Computed values

r²SCAN+D3(BJ) run on C6H6BrN (space group P21/m), at 3 GPa (remark: doubtful) finished: hole mass (harmonic mean over directions) = 3.076 m_e